We ran r²SCAN+rVV10 on the reaction C5H4N* + H2O → pyridine + OH* at a full inhibitor layer of pyridine (bound by pyridine → C5H4N* + ½ H2; 4.7 per nm²) on clean Cu(111) (slab cell with a surface area of 1.48 nm²) and found that its H-C distance at the transition state (a bond that the reaction forms) is 1.43 Å, its O-H distance at the transition state (a bond that the reaction breaks) is 1.17 Å, its C-Cu distance at the transition state (a bond that the reaction breaks, shorter of two) is 2.46 Å, its C-Cu distance at the transition state (a bond that the reaction breaks, longer of two) is 3.15 Å, its N-Cu distance at the transition state (a bond that the reaction breaks) is 2.01 Å and its lower bound on the transition state's imaginary frequency is 899 cm-1.
We ran r²SCAN+rVV10 on the reaction O-H* + HfCp2Me2 → O-Hf(C5H5)2Me* + CH4 (first ligand exchange) on α-cristobalite SiO2(101) with single silanols (one OH per surface Si) at 4.9 per nm² (lateral cell area of 1.63 nm²) and found that its H-C distance at the transition state (a bond that the reaction forms) is 1.58 Å, its Hf-O distance at the transition state (a bond that the reaction forms) is 2.45 Å, its O-H distance at the transition state (a bond that the reaction breaks) is 1.05 Å, its Hf-C distance at the transition state (a bond that the reaction breaks) is 2.45 Å and its lower bound on the transition state's imaginary frequency is 116 cm-1.
When the reaction O-H* + O-ZnEt* → (O)2Zn* + C2H6 (later ligand exchange; following O-H* + ZnEt2 → O-ZnEt* + C2H6; the grafted Zn is bonded to two O of the surface) on amorphous InGaZnO4 with 6.9 OH/nm² (lateral cell area of 1.16 nm²) is calculated with r²SCAN+rVV10 (remark: one patch of a glass that a learned potential made), the H-C distance at the transition state (a bond that the reaction forms) is 1.37 Å, the Zn-O distance at the transition state (a bond that the reaction forms) is 2.16 Å, the O-H distance at the transition state (a bond that the reaction breaks) is 1.31 Å, the Zn-C distance at the transition state (a bond that the reaction breaks) is 2.13 Å and the lower bound on the transition state's imaginary frequency is 1281 cm-1.
We ran r²SCAN+rVV10 on the reaction O-H* + Ru(EtCp)2 → O-Ru(EtCp)* + EtCpH (first ligand exchange) on hydroxylated monoclinic-phase HfO2 (-111), OH site density 2.3 per nm² terminal plus 2.3 per nm² bridging (lateral cell area of 1.31 nm²) (remark: the reference surface relaxed to a lower form) and found that its H-C distance at the transition state (a bond that the reaction forms) is 1.11 Å, its Ru-O distance at the transition state (a bond that the reaction forms) is 2.98 Å, its O-H distance at the transition state (a bond that the reaction breaks) is 2.01 Å, its Ru-C distance at the transition state (a bond that the reaction breaks, shortest of 5) is 2.17 Å, its Ru-C distance at the transition state (a bond that the reaction breaks, longest of 5) is 2.47 Å and its lower bound on the transition state's imaginary frequency is 37 cm-1.
When the reaction O-H* + O-AlMeCl* → (O)2AlCl* + CH4 (later ligand exchange; following O-H* + AlMe2Cl → O-AlMeCl* + CH4; the grafted Al is bonded to one O and two OH of the surface) on hydroxylated (0001) surface of α-Al2O3 with a bridging OH density of 15.3 nm⁻² (lateral cell area of 1.37 nm²) is calculated with r²SCAN+rVV10, the H-C distance at the transition state (a bond that the reaction forms) is 1.43 Å, the O-H distance at the transition state (a bond that the reaction breaks) is 1.19 Å, the Al-C distance at the transition state (a bond that the reaction breaks) is 2.23 Å and the lower bound on the transition state's imaginary frequency is 1086 cm-1.
When the reaction NH3(g) + CH3* → NH2* + CH4(g) (exchange with a surface group; the molecule's H atom bonds to the surface group's C atom, and the rest of the molecule stays on the surface) at a surface Ga atom on otherwise uncovered (10-10) GaN at a lateral lattice strain of +3.0% (N-H at a neighbouring site, 1.40 nm² periodic surface cell) is calculated with r²SCAN+rVV10, the H-C distance at the transition state (a bond that the reaction forms) is 1.26 Å, the N-H distance at the transition state (a bond that the reaction breaks) is 1.57 Å, the Ga-C distance at the transition state (a bond that the reaction breaks) is 2.25 Å and the lower bound on the transition state's imaginary frequency is 809 cm-1.
When the reaction Ru(EtCp)2 → C14H17Ru* + H* (dissociative adsorption) on (2×2)-O/Ru(0001) with 1/4 ML of O at hcp sites (lateral cell area of 1.01 nm²) is calculated with r²SCAN+rVV10, the H-C distance at the transition state (a bond that the reaction breaks) is 1.65 Å and the lower bound on the transition state's imaginary frequency is 842 cm-1.
When the reaction O-H* + Ru(EtCp)(dmpd) → O-Ru(dmpd)* + EtCpH (Ru(EtCp)(dmpd) = (2,4-dimethylpentadienyl)(ethylcyclopentadienyl)ruthenium) on OH-covered Cu2O(100) (5.6 bridging OH per nm²), a model for native Cu oxide (slab cell with a surface area of 1.43 nm²) is calculated with r²SCAN+rVV10, the H-C distance at the transition state (a bond that the reaction forms) is 1.38 Å, the Ru-O distance at the transition state (a bond that the reaction forms) is 2.13 Å, the O-H distance at the transition state (a bond that the reaction breaks) is 1.22 Å and the lower bound on the transition state's imaginary frequency is 1094 cm-1.
We ran r²SCAN+rVV10 on the reaction O-H* + O-GaMe2* → (O)2GaMe* + CH4 (later ligand exchange; following O-H* + GaMe3 → O-GaMe2* + CH4; the grafted Ga is bonded to one O and one OH of the surface) on hydroxylated rutile-phase SnO2(110) bearing 4.7 terminal and 4.7 bridging OH groups per nm² (lateral cell area of 1.29 nm²) (remark: other bonds change too; sensitive to the slab's thickness) and found that its H-C distance at the transition state (a bond that the reaction forms) is 1.36 Å, its O-H distance at the transition state (a bond that the reaction breaks) is 1.32 Å, its Ga-C distance at the transition state (a bond that the reaction breaks) is 2.12 Å and its lower bound on the transition state's imaginary frequency is 1115 cm-1.
We ran r²SCAN+rVV10 on the reaction NH3(g) + CH3* → NH2* + CH4(g) (exchange with a surface group; the molecule's H atom bonds to the surface group's C atom, and the rest of the molecule stays on the surface) at a surface Ga atom on otherwise uncovered (10-10) surface of Al0.5Ga0.5N (N-H at a neighbouring site, 1.27 nm² periodic surface cell) (remark: one random arrangement of the alloy; the saddle covers only a later part of the step) and found that its H-C distance at the transition state (a bond that the reaction forms) is 1.32 Å, its N-H distance at the transition state (a bond that the reaction breaks) is 1.45 Å, its Ga-C distance at the transition state (a bond that the reaction breaks) is 3.83 Å and its lower bound on the transition state's imaginary frequency is 1087 cm-1.
When the reaction C6H17N2Si* + H2 → SiMe2(NMe2)2 + H* at a full inhibitor layer of bis(dimethylamino)dimethylsilane (bound by SiMe2(NMe2)2 → SiC6H17N2* + ½ H2; 2.0 per nm²) on clean Mo(110) (slab cell with a surface area of 1.54 nm²) is calculated with r²SCAN+rVV10, the H-C distance at the transition state (a bond that the reaction forms) is 1.40 Å, the H-H distance at the transition state (a bond that the reaction breaks) is 2.39 Å, the C-Mo distance at the transition state (a bond that the reaction breaks, shorter of two) is 2.47 Å, the C-Mo distance at the transition state (a bond that the reaction breaks, longer of two) is 3.43 Å, the N-Mo distance at the transition state (a bond that the reaction breaks, shorter of two) is 2.40 Å and the N-Mo distance at the transition state (a bond that the reaction breaks, longer of two) is 2.48 Å.
We ran r²SCAN+rVV10 on the reaction RuCp2 → C10H9Ru* + H* (dissociative adsorption) on clean Pt(111) (lateral cell area of 1.07 nm²) (remark: its electronic state is in doubt; the saddle covers only a later part of the step) and found that its H-C distance at the transition state (a bond that the reaction breaks) is 1.93 Å and its lower bound on the transition state's imaginary frequency is 74 cm-1.
When the reaction N-H* + InMe3 → N-InMe2* + CH4 (first ligand exchange) on β-phase Si3N4(0001) with surface group densities of 6.0 nm⁻² (NH2) and 6.0 nm⁻² (NH) (lateral cell area of 1.50 nm²) is calculated with r²SCAN+rVV10, the H-C distance at the transition state (a bond that the reaction forms) is 1.44 Å, the In-N distance at the transition state (a bond that the reaction forms) is 2.21 Å, the N-H distance at the transition state (a bond that the reaction breaks) is 1.32 Å, the In-C distance at the transition state (a bond that the reaction breaks) is 2.48 Å and the lower bound on the transition state's imaginary frequency is 1453 cm-1.
When the reaction N-H* + AlMe3 → N-AlMe2* + CH4 (first ligand exchange) on Si(100)-2×1 slab with one NH2 on every dimer atom on one side of the row and one H on every dimer atom on the other (lateral cell size 1.18 nm²) is calculated with r²SCAN+rVV10, the H-C distance at the transition state (a bond that the reaction forms) is 1.44 Å, the Al-N distance at the transition state (a bond that the reaction forms) is 1.92 Å, the N-H distance at the transition state (a bond that the reaction breaks) is 1.33 Å, the Al-C distance at the transition state (a bond that the reaction breaks) is 2.17 Å and the lower bound on the transition state's imaginary frequency is 1377 cm-1.
When the reaction AsH3(g) + CH3* → AsH2* + CH4(g) (exchange with a surface group; the molecule's H atom bonds to the surface group's C atom, and the rest of the molecule stays on the surface) at a surface Ga atom on otherwise clean GaAs(111)A-2×2 (As-H at a neighbouring site, 1.66 nm² periodic surface cell) is calculated with r²SCAN+rVV10, the H-C distance at the transition state (a bond that the reaction forms) is 1.46 Å, the As-H distance at the transition state (a bond that the reaction breaks) is 1.80 Å, the Ga-C distance at the transition state (a bond that the reaction breaks) is 2.18 Å and the lower bound on the transition state's imaginary frequency is 1129 cm-1.
We ran r²SCAN+rVV10 on the reaction O-H* + AlMe2Cl → O-AlMeCl* + CH4 (first ligand exchange) on hydroxylated hexagonal La2O3(0001) surface with 10.0 OH/nm² (lateral cell area of 1.20 nm²) and found that its H-C distance at the transition state (a bond that the reaction forms) is 1.58 Å, its Al-O distance at the transition state (a bond that the reaction forms) is 1.89 Å, its O-H distance at the transition state (a bond that the reaction breaks) is 1.10 Å, its Al-C distance at the transition state (a bond that the reaction breaks) is 2.28 Å and its lower bound on the transition state's imaginary frequency is 551 cm-1.